Computed values

[r2SCAN on r2SCAN+rVV10 geometries] clean (110)-oriented NiAl surface, F atom (bonded to Si, and to Al of the surface; one of 2 alike) of intact adsorbed SiF4, θ = 1.08 nm⁻² (remark: partly dissociated, with a bond stretched by over 18%): Bader effective charge of fluorine in the ground state = -0.91 e, net Bader charge of the core-ionized fluorine atom, core-hole charge included = -0.13 e, change in adsorbate Bader electron population from the ground state to the core-hole state (overestimates electron transfer) = 0.48
[r2SCAN+rVV10//rev-vdW-DF2] dissociation of adsorbed N2H4 into adsorbed NH2NH and H on (CH3)3CN-precovered Mo(110) (1.7 (CH3)3CN per nm²), periodic surface cell of 1.75 square nanometres (remark: the same calculation in rev-vdW-DF2 missed its lab check on clean surfaces' barriers; any barrier to entering the layer is left out): saddle-point energy with respect to the gaseous reactant = -1.24 eV
[HSE06 ΔSCF on r2SCAN+rVV10 geometries] Si(100)-(2×1), with one Cl on each dimer atom, C atom (in C4H8O; bonded to 3 H and C) of reacted butanal (inserted into a surface Si-Si bond), coverage 0.85 per nm² (remark: other products may be lower): carbon 1s ionisation energy referred to the adsorbate-free surface's vacuum level after calibration against a single measured line = 289.95 eV
[HSE06] zinc-blende ZnTe, ruthenium substitutional on zinc (Ru_Zn): r_min(Ru–Te), charge state q = +1 = 2.56 Å, Δr(Ru) from the lattice site, q = +1 = 0.07 Å, r_min(Ru–Te), charge state q = 0 = 2.57 Å, Δr(Ru) from the lattice site, q = 0 = 0.01 Å, r_min(Ru–Te), charge state q = -1 = 2.65 Å, Δr(Ru) from the lattice site, q = -1 = 0.03 Å
[HSE06 on r2SCAN+rVV10 geometries] 180° domain boundary on (31-40) in wurtzite InN, at +4% biaxial strain transverse to the polar axis, IDB* domain wall, kink-to-kink distance 3½ cells, step carried by the kinks already present (remark: not checked against measurements): domain wall energy = 174.9 mJ/m², ΔE‡ for a one-step displacement of the whole domain wall, per wall area = 63.3 mJ/m²
[r2SCAN] substitutional Cl on the O site in amorphous In-Zn-O (In:Zn = 2:1), charge +1, as a chloride ion, with Cl bonded to In at 2.53 Å, In at 2.57 Å, In at 2.88 Å (remark: a learned potential made the glass): largest harmonic vibrational wavenumber with only the defect atoms free to move = 297 cm-1, Bader charge q_Bader of that Cl = -0.68 e
[rev-vdW-DF2] RhF2(ads) → RhF(ads) + F(ads) on the Rh(111) surface (remark: this method puts whole depositions too far uphill): reaction energy at infinite separation of the adsorbed species = 0.21 eV
[r2SCAN on r2SCAN+rVV10 geometries] bare Pnma-NiSi(010) (shortest cell edge along b), Mg atom (bonded to 5 C, and to 2 Ni and Si of the surface) of intact adsorbed MgCp2, θ = 0.89 nm⁻² (remark: the thin slab distorts; the surface is metastable, as it has a lower form; partly dissociated, with a bond stretched by over 18%; at best metastable, as a reacted form is lower): Bader effective charge of magnesium in the ground state = 1.59 e, net Bader charge of the core-ionized magnesium atom, core-hole charge included = 1.36 e, change in adsorbate Bader electron population from the ground state to the core-hole state (overestimates electron transfer) = 1.11
[binary-encounter-Bethe (BEB) theory on Hartree-Fock orbitals with an ωB97M-V threshold] gaseous Rh(PH3), name: (phosphine)rhodium (remark: not checked against measurements; Hartree-Fock's electronic state may differ from DFT's): electron-impact TICS at 50 eV = 11.3 Å², electron-impact TICS at 70 eV = 11.6 Å², electron-impact TICS at 100 eV = 11.2 Å², electron-impact TICS at 200 eV = 8.79 Å², electron-impact TICS at 500 eV = 5.16 Å², electron-impact TICS at 1000 eV = 3.13 Å²
[HSE06] oxygen vacancy (V_O) close to the interface between amorphous SiO2 and amorphous InGaZnO4, 1.3 Å from interface 1 on the amorphous InGaZnO4 side (remark: one site in one model; one charge is only metastable; the glass itself may hold the carrier; a lower structure may be missing; this method missed its lab check): ε(+2/+1) − E_VBM, a-InGaZnO4 = 3.45 eV, ε(+2/0) − E_VBM, a-InGaZnO4 = 2.80 eV
[DD-r2SCAN] α-quartz silica, interstitial carbon atom (C_i), net magnetization 0 μB (q = +2), 1 μB (q = +1) (remark: the same atoms are lower as another defect; one charge is never the lowest (negative U); the carrier changes its orbital on the way; one vibration describes it poorly; such barriers missed their lab check, and real ones can be far lower): classical hole capture barrier at charge +1 from the configuration coordinate diagram = 0.00 eV, ΔE_b for h⁺ capture (Marcus), initial charge state +1 = 0.09 eV
[r2SCAN+rVV10] EtOH adsorbed on bare Ti(0001), coverage 0.84 per nm², intact (remark: this method missed its lab check; the slab's magnetism is unchecked; the slab's magnetism is probably much exaggerated; at best metastable, as a reacted form is lower in r2SCAN+rVV10): binding energy to the surface (negative if bound) = -0.92 eV